DFT results

Task: estimate the r²SCAN result for tetragonal La2PdZnAs2O2 (space group P-4m2, No. 115) (+1.6% [100] uniaxial strain, lateral dimensions fixed) (remark: without LO-TO splitting).
Answer: ω_max(Γ) 410 cm-1

Task: estimate the r²SCAN result for rhombohedral YScO3 (space group R3c, No. 161) (remark: without LO-TO splitting).
Answer: ω_max(Γ) 649 cm-1